Relaxed structures from a DFT study of a Si vacancy near the interface of SiO2 on 4H-SiC(1-100)

They can include metastable forms and reference structures, such as a clean host or a free molecule. Learned potentials proposed many of the starting structures, and made any amorphous part.

A periodic cell (C160H8O138Si223, charge +2), relaxed in HSE06:
529
Lattice="12.3112 10.0772 0 -12.3112 10.0772 0 -0.1149 0.7693 25.09" pbc="T T T"
Si -4.679 5.169 0.195
Si 4.532 5.275 0.179
C -4.54 7.074 0.212
C 7.77 7.071 0.212
C -7.689 7.194 0.157
C 4.615 7.189 0.171
H -9.253 10.036 0.185
H 3.046 10.022 0.183
Si -4.682 15.243 0.196
Si 4.54 15.357 0.171
C 1.505 17.265 0.247
Si 1.489 5.294 0.331
C 1.501 7.182 0.263
Si 1.493 15.375 0.32
Si -1.551 5.148 0.365
C -1.563 7.039 0.378
Si -1.553 15.223 0.361
C -1.561 17.115 0.373
Si 3.039 2.788 1.131
C -3.148 4.544 1.141
Si -9.235 7.766 1.128
Si -6.134 7.773 1.06
Si 3.068 7.76 1.143
Si 6.175 7.769 1.064
Si 6.109 12.77 1.144
Si 3.04 12.865 1.12
C -3.15 14.62 1.141
C -6.23 14.655 1.065
C 6.085 14.654 1.06
Si -3.113 2.7 1.238
Si -0.003 2.653 1.174
C -0.001 4.538 1.193
C 3.046 4.678 1.2
Si -3.088 7.759 1.21
Si -0.023 7.761 1.193
Si 9.224 7.758 1.206
C -9.25 9.634 1.207
C -0.066 9.64 1.21
C 3.055 9.629 1.209
C -6.131 9.657 1.176
C -3.109 9.655 1.198
C 6.18 9.653 1.173
C 9.206 9.654 1.194
Si -0.004 12.727 1.166
Si -6.204 12.77 1.153
Si -3.117 12.775 1.24
C 0.002 14.614 1.18
C 3.051 14.757 1.185
Si -0.018 17.84 1.182
C -0.061 19.719 1.207
C 1.543 2.091 2.045
Si -10.794 10.276 2.045
Si -7.702 10.284 2.032
Si 1.511 10.272 2.046
Si 4.604 10.282 2.023
C -7.749 12.182 2.02
C 1.544 12.165 2.032
C 4.563 12.18 2.008
C -1.555 2.083 2.086
Si -4.635 10.27 2.102
Si -1.578 10.265 2.106
Si 7.677 10.269 2.093
Si 10.738 10.267 2.099
C -4.668 12.166 2.084
C -1.557 12.16 2.082
C 7.646 12.164 2.078
Si -6.185 5.221 2.874
Si -3.118 5.216 2.921
Si 6.121 5.219 2.881
C -6.145 7.12 2.86
C 3.067 7.139 2.935
C 6.162 7.118 2.869
Si -3.119 15.29 2.919
Si -0.011 15.279 2.945
Si 3.068 15.332 2.941
C -0.007 17.182 2.946
C 3.078 17.22 2.916
Si -0.016 5.204 2.958
Si 3.059 5.253 2.959
C -3.091 7.111 2.961
C -0.016 7.104 2.955
C -3.09 17.187 2.96
Si -1.554 2.709 3.839
Si 1.532 2.712 3.824
C -4.653 4.598 3.808
C -1.572 4.594 3.827
C 4.6 4.605 3.822
Si -4.633 7.74 3.816
Si -1.553 7.735 3.843
Si 1.523 7.749 3.828
Si 7.678 7.739 3.812
Si -7.685 7.758 3.782
Si 4.617 7.755 3.787
C -10.789 9.64 3.826
C -7.697 9.646 3.816
C 1.513 9.636 3.828
C 4.606 9.643 3.808
Si -7.725 12.791 3.808
Si -4.648 12.787 3.838
Si -1.556 12.781 3.836
Si 1.531 12.785 3.808
Si 4.585 12.792 3.793
Si 7.665 12.789 3.83
C -4.656 14.677 3.811
C -1.569 14.671 3.816
C 1.536 14.675 3.83
C 4.605 14.682 3.807
Si -1.546 17.812 3.828
Si 1.541 17.83 3.809
C 1.525 4.599 3.855
C -4.63 9.628 3.86
C -1.565 9.624 3.865
C 7.681 9.626 3.854
C 10.754 9.624 3.859
Si -0.009 0.193 4.71
C -0.014 2.086 4.718
Si -9.241 10.268 4.702
Si -6.17 10.271 4.719
Si -3.096 10.263 4.742
Si -0.019 10.262 4.721
Si 3.059 10.265 4.694
Si 6.132 10.272 4.696
Si 9.219 10.265 4.721
C -9.25 12.163 4.716
C -6.185 12.166 4.71
C -3.1 12.162 4.725
C -0.012 12.159 4.702
C 3.061 12.161 4.698
C 6.125 12.163 4.693
C 9.214 12.16 4.724
Si -4.637 5.233 5.585
Si -1.563 5.23 5.599
Si 1.518 5.229 5.623
Si 4.602 5.229 5.594
C -7.685 7.131 5.573
C -4.628 7.124 5.596
C -1.557 7.119 5.618
C 1.519 7.122 5.614
C 4.61 7.127 5.586
C 7.685 7.122 5.605
Si -4.64 15.304 5.588
Si -1.552 15.301 5.584
Si 1.541 15.306 5.59
Si 4.613 15.313 5.576
C -1.54 17.195 5.609
C 1.552 17.202 5.589
Si -3.089 2.714 6.489
Si -0.017 2.71 6.485
C -3.095 4.598 6.489
C -0.034 4.596 6.505
C 3.066 4.601 6.509
Si -0.026 7.744 6.503
Si 3.062 7.746 6.479
Si -9.218 7.75 6.472
Si -6.155 7.756 6.478
Si -3.095 7.751 6.495
Si 6.143 7.755 6.462
C -9.238 9.639 6.487
C -6.16 9.645 6.497
C -3.09 9.641 6.516
C -0.021 9.632 6.5
C 3.057 9.634 6.479
C 6.135 9.638 6.472
C 9.226 9.633 6.501
Si -9.247 12.788 6.484
Si -6.171 12.791 6.475
Si -3.089 12.786 6.492
Si -0.013 12.782 6.463
Si 3.06 12.789 6.461
Si 6.133 12.794 6.452
C -6.175 14.682 6.486
C -3.091 14.681 6.48
C -0.006 14.673 6.458
C 3.081 14.68 6.487
C 6.139 14.678 6.471
Si -3.078 17.826 6.468
Si 0.016 17.826 6.454
C -0.003 19.711 6.487
Si 4.592 10.271 7.343
Si 7.669 10.285 7.324
C 1.516 12.158 7.345
C 4.605 12.163 7.329
C -1.549 2.08 7.403
C 1.513 2.083 7.367
Si -10.777 10.27 7.365
Si -7.697 10.273 7.37
Si -4.625 10.281 7.391
Si -1.549 10.27 7.396
Si 1.515 10.264 7.367
Si 10.776 10.265 7.358
C -7.702 12.168 7.358
C -4.633 12.184 7.38
C -1.54 12.17 7.378
C 7.673 12.166 7.353
Si 0.012 15.297 8.216
Si 6.146 15.31 8.237
C 0.034 17.196 8.227
Si -3.095 5.233 8.264
Si -0.047 5.225 8.282
Si 3.06 5.226 8.29
C -6.141 7.126 8.252
C -3.096 7.126 8.274
C -0.041 7.118 8.29
C 3.059 7.121 8.268
C 6.152 7.126 8.264
Si -6.173 15.306 8.255
Si -3.075 15.295 8.25
Si 3.095 15.305 8.267
C -3.061 17.198 8.293
C 3.108 17.203 8.265
Si 7.689 7.794 9.048
Si 1.507 2.7 9.132
C -4.638 4.591 9.114
Si 1.503 7.744 9.148
Si 4.602 7.748 9.125
C -7.683 9.639 9.146
C 4.597 9.624 9.117
C 7.668 9.642 9.103
Si -7.691 12.799 9.113
Si 1.508 12.775 9.104
Si 4.605 12.791 9.079
Si 7.664 12.785 9.12
C -4.63 14.739 9.14
C -1.512 14.706 9.124
C 1.529 14.668 9.118
Si -1.483 17.806 9.063
Si 1.57 17.826 9.123
Si -1.541 2.707 9.184
C -1.585 4.593 9.215
C 1.491 4.587 9.154
C 4.622 4.613 9.19
Si -7.65 7.75 9.152
Si -4.62 7.767 9.167
Si -1.583 7.755 9.188
C -10.782 9.631 9.15
C -1.55 9.646 9.182
C 1.507 9.63 9.151
C 10.784 9.598 9.161
C -4.617 9.661 9.168
Si -4.617 12.818 9.153
Si -1.533 12.794 9.152
C 4.637 14.677 9.176
Si 9.215 10.257 9.91
C -9.242 12.136 9.934
C 3.068 12.13 9.907
Si -9.225 10.243 10.016
Si 3.054 10.236 10.002
Si -6.154 10.316 10.03
Si 6.112 10.277 9.98
C 6.12 12.142 9.972
C 9.202 12.11 10.023
C -6.168 12.212 10.027
C -3.076 12.198 10.02
C -0.003 2.079 10.109
Si -3.078 10.316 10.062
Si -0.017 10.271 10.079
C 0.007 12.176 10.077
Si 0.004 20.343 10.051
O -1.276 17.125 10.694
Si -4.65 5.229 10.865
Si 1.465 5.225 10.919
C -7.601 7.129 10.942
C 1.487 7.121 10.925
C 4.624 7.127 10.9
Si -1.543 15.242 10.916
Si -4.532 15.281 10.935
Si 1.529 15.299 10.879
C 1.571 17.193 10.908
Si -1.607 5.24 11.019
Si 4.65 5.242 10.994
C -4.619 7.142 10.954
C -1.62 7.146 10.994
C 7.765 7.319 11.035
Si 4.682 15.299 10.992
C 8.604 8.248 11.46
Si -9.267 12.786 11.635
Si 3.04 12.788 11.601
C 3.022 4.598 11.747
C 9.162 9.438 11.73
Si 6.07 12.716 11.737
C 3.056 14.675 11.735
C -3.035 14.765 11.73
Si 0.027 17.784 11.713
C -3.192 4.508 11.801
Si 3.052 7.703 11.77
Si -0.059 7.763 11.812
C -9.216 9.58 11.801
C 3.056 9.575 11.788
C 6.082 9.684 11.766
C -6.134 9.755 11.802
Si 9.201 12.694 11.797
Si -6.196 12.866 11.796
Si -3.033 12.919 11.777
C -0.012 14.723 11.845
Si 3.159 17.786 11.773
C -0.041 19.622 11.819
Si -0.019 2.71 11.93
C -0.074 4.612 11.926
Si -6.103 7.857 11.855
Si -3.138 7.857 11.888
Si 5.982 7.856 11.888
C -0.023 9.632 11.883
C -3.086 9.746 11.854
Si 0.004 12.824 11.877
C 6.236 14.586 11.878
C -6.052 14.773 11.911
C 1.615 12.14 12.631
C -7.779 12.231 12.63
C 4.5 12.184 12.607
C -1.598 1.948 12.683
C 1.611 2.012 12.666
Si -10.742 10.176 12.683
Si 1.554 10.23 12.695
Si 7.562 10.173 12.738
Si -7.698 10.333 12.671
Si 4.533 10.31 12.666
Si -4.615 10.46 12.729
C 7.611 12.081 12.685
C -1.546 12.208 12.691
C -4.61 12.392 12.678
Si 10.786 10.156 12.775
Si -1.544 10.335 12.789
O -0.328 17.117 13.14
O -3.596 4.899 13.154
O 3.198 6.931 13.214
O 3.295 17.022 13.225
O -0.134 7.083 13.3
Si 2.955 15.441 13.433
Si 2.904 5.343 13.451
O 5.966 7.51 13.485
O -5.919 7.553 13.479
O -3.343 7.597 13.513
Si 7.18 14.48 13.542
Si -0.011 15.55 13.543
Si 0.005 5.489 13.611
H -1.688 2.29 13.726
H -1.591 12.607 13.713
Si -5.155 14.874 13.663
O -4.592 13.296 13.82
O 2.082 12.646 13.912
O 7.364 12.85 13.886
O -4.285 16.306 13.949
O 2.102 2.431 13.968
O 7.818 9.162 13.989
H -7.697 9.874 14.076
H 4.631 9.854 14.066
Si 3.715 12.884 14.134
O 1.491 15.427 14.102
O 1.48 5.24 14.182
O -10.694 9.603 14.192
O 1.754 9.728 14.22
O -4.673 9.785 14.214
Si -8.583 12.867 14.173
Si -4.646 8.152 14.349
O 10.726 9.688 14.315
O 3.934 14.507 14.335
O 3.844 4.409 14.36
Si 7.322 7.637 14.434
O -1.482 9.881 14.36
O -1.003 5.037 14.781
O -0.967 15.139 14.77
O -5.666 5.055 14.876
O -6.12 14.911 14.941
O -8.07 12.209 15.529
O 4.141 12.171 15.487
Si 1.758 9 15.669
Si 1.641 19.004 15.666
O 2.782 7.734 15.757
O 2.659 17.742 15.766
O -4.667 7.844 15.93
O 0.226 8.534 15.926
Si -1.13 9.431 15.885
O 0.103 18.544 15.949
Si -1.272 19.405 15.892
O 7.342 7.8 16.033
Si -1.081 4.621 16.346
O -1.398 3.032 16.415
O -1.307 13.163 16.446
Si -1 14.746 16.352
Si 6.052 15.236 16.38
O 4.995 16.464 16.373
O 9.758 8.589 16.501
Si -6.342 15.132 16.51
O 5.007 6.361 16.613
O -2.363 8.688 16.58
O -10.155 10.043 16.724
Si -8.411 7.473 16.815
O 2.268 10.09 16.762
O 11.325 10.634 16.774
O -0.793 10.693 16.81
Si 3.928 7.51 16.9
Si 4.162 12.911 16.933
O 5.458 13.845 16.946
O -2.306 5.388 17.034
O -7.808 8.988 17.049
Si -8.209 12.881 17
O 2.823 3.785 17.064
O 0.328 4.859 17.138
O 4.588 9.002 17.14
O 2.933 13.939 17.123
O 0.432 15.007 17.097
O -4.876 15.24 17.12
O -2.204 15.516 17.087
Si -3.802 8.361 17.242
O -5.001 5.345 17.319
Si 8.34 8.306 17.251
O -6.957 13.843 17.267
Si -0.736 1.977 17.45
Si -0.63 12.113 17.477
O 0.818 2.35 17.674
Si -8.851 10.083 17.706
O 0.915 12.514 17.716
Si 1.414 3.854 17.828
Si 3.562 10.141 17.75
Si 1.5 14.018 17.845
O 4.162 11.637 17.93
Si -3.583 5.532 18.015
O -4.539 9.639 17.962
O 7.706 9.621 17.989
O -8.29 11.578 17.95
Si -3.565 15.552 17.97
O 3.242 17.1 18.225
O -3.619 7.145 18.332
O 3.144 7.136 18.266
O -3.754 17.153 18.312
O -1.36 2.118 18.922
O -1.295 12.223 18.933
O -3.496 4.354 19.142
O -3.496 14.41 19.126
O -9.239 9.509 19.164
O 3.156 9.619 19.227
O 1.723 4.265 19.357
O 1.744 14.441 19.379
Si -4.316 10.195 19.505
Si 7.975 10.191 19.524
Si -9.016 7.949 19.559
Si 3.29 8.041 19.603
O -2.747 9.778 19.638
O 9.543 9.753 19.627
O -4.453 11.849 19.795
O 7.847 11.849 19.794
O -7.528 7.771 20.144
O 4.782 7.776 20.154
Si -3.791 13.315 20.317
Si 8.506 13.323 20.32
O -0.638 8.162 20.391
O -0.638 18.231 20.368
Si -1.086 2.157 20.524
O 2.062 7.646 20.538
O -5.33 9.303 20.456
O 6.976 9.305 20.494
Si -1.057 12.243 20.536
O 2.059 17.608 20.479
Si -1.672 19.441 20.749
Si -1.665 9.378 20.765
Si 1.163 4.321 20.874
Si 1.169 14.42 20.89
O 0.137 3.08 21.018
O 11.488 10.718 21.031
O 0.177 13.154 21.026
O -2.455 2.794 21.093
O 0.384 5.738 21.059
Si 0.587 7.346 21.11
Si -6.23 8.062 21.059
Si 6.074 8.055 21.079
O -0.809 10.727 21.053
O -2.433 12.88 21.087
O 0.337 15.803 21.105
Si 0.582 17.406 21.093
O -5.407 6.673 21.245
O 6.899 6.667 21.252
O -4.551 14.258 21.436
O 7.747 14.261 21.443
O 2.415 14.23 21.945
O 2.395 4.134 21.95
O -2.658 8.985 21.969
O 9.657 8.976 21.963
Si -4.537 5.65 22.168
Si -4.535 15.72 22.168
O -3.099 6.432 22.359
O -3.099 16.506 22.358
O 5.463 8.33 22.541
O -6.837 8.352 22.52
O 0.603 7.879 22.623
O 0.62 17.99 22.586
Si -2.956 7.892 23.083
O -9.372 8.98 23.132
O 2.93 8.974 23.147
Si -2.954 17.965 23.081
Si 2.73 4.504 23.494
Si 2.743 14.59 23.489
Si -7.833 8.938 23.619
Si 4.468 8.931 23.632
O -5.007 5.473 23.725
Si 1.402 8.788 23.668
O -11.538 10.311 23.701
O 0.764 10.298 23.706
O -5.006 15.544 23.726
Si 1.411 18.878 23.653
O 4.081 5.416 23.763
O -7.334 10.497 23.757
O 4.977 10.489 23.756
O 4.096 15.497 23.755
O 1.455 5.419 23.927
O -4.324 8.24 23.929
O 7.991 8.239 23.93
O -1.814 10.949 23.916
O -4.657 10.981 23.882
O 7.658 10.979 23.879
O 10.504 10.952 23.913
O 1.465 15.504 23.916
H -1.612 5.499 24.045
H -1.62 15.575 24.041
O -1.683 8.115 24.066
O -1.678 18.188 24.06
Si -0.319 1.044 24.579
O 2.859 3.266 24.579
Si -0.326 11.115 24.581
Si -6.131 11.198 24.571
Si 6.182 11.193 24.566
Si -3.236 11.287 24.621
Si 9.08 11.288 24.616
O 2.865 13.346 24.568
O -0.083 2.659 24.789
O -0.086 12.731 24.782
O -6.346 12.804 24.768
O 5.97 12.799 24.762
O -3.226 12.907 24.833
O 9.091 12.906 24.832
